Pr(SH)2Br [P21/m] by a model fitted to full electron-phonon transport (PBEsol, on bands fitted to HSE06's) (remark: not converged) → n-type PF_max (averaged over directions, model fitted to full electron-phonon matrix elements) 2.8 μW/(cm K²)
Zn2GeSiN4 [I-4], carriers: electrons by a model fitted to full electron-phonon transport (PBEsol, on bands fitted to HSE06's) → n-type PF_max (averaged over directions, model fitted to full electron-phonon matrix elements) 11 μW/(cm K²)
In2GaAlP4 [I-42m], carriers: electrons by a model fitted to full electron-phonon transport (PBEsol, on bands fitted to HSE06's) (remark: not converged) → n-type PF_max (averaged over directions, model fitted to full electron-phonon matrix elements) 14 μW/(cm K²)
Ga3AlO6 [R3], carriers: electrons by a model fitted to full electron-phonon transport (PBEsol, on bands fitted to HSE06's) → n-type PF_max (averaged over directions, model fitted to full electron-phonon matrix elements) 5.5 μW/(cm K²)
marcasite-type RuTe2 [Pnnm], carriers: electrons by a model fitted to full electron-phonon transport (PBEsol, on bands fitted to HSE06's, with spin-orbit coupling) → n-type PF_max (averaged over directions, model fitted to full electron-phonon matrix elements) 17 μW/(cm K²)
WSe2 [P-6m2], carriers: electrons by a model fitted to full electron-phonon transport (PBEsol, on bands fitted to HSE06's, with spin-orbit coupling) → n-type PF_max (averaged over directions, model fitted to full electron-phonon matrix elements) 80 μW/(cm K²)
MgHgSi2P4 [I-4], carriers: both by a model fitted to full electron-phonon transport (PBEsol, on bands fitted to HSE06's, with spin-orbit coupling) → n-type PF_max (averaged over directions, model fitted to full electron-phonon matrix elements) 17 μW/(cm K²)
chalcopyrite CuBS2, carriers: electrons by a model fitted to full electron-phonon transport (PBEsol, on bands fitted to HSE06's) → n-type PF_max (averaged over directions, model fitted to full electron-phonon matrix elements) 24 μW/(cm K²)
ZnIn2GeN4 [I-42m], carriers: electrons by a model fitted to full electron-phonon transport (PBEsol, on bands fitted to HSE06's) → n-type PF_max (averaged over directions, model fitted to full electron-phonon matrix elements) 14 μW/(cm K²)
LiHoS2 [Fd-3m] by a model fitted to full electron-phonon transport (PBEsol, on bands fitted to HSE06's) → n-type PF_max (averaged over directions, model fitted to full electron-phonon matrix elements) 4.3 μW/(cm K²)
zinc-blende BP [F-43m], carriers: both by a model fitted to full electron-phonon transport (PBEsol, on bands fitted to HSE06's) → n-type PF_max (averaged over directions, model fitted to full electron-phonon matrix elements) 210 μW/(cm K²)
Zn4SiO6 [P3], carriers: electrons by a model fitted to full electron-phonon transport (PBEsol, on bands fitted to HSE06's) → n-type PF_max (averaged over directions, model fitted to full electron-phonon matrix elements) 2.3 μW/(cm K²)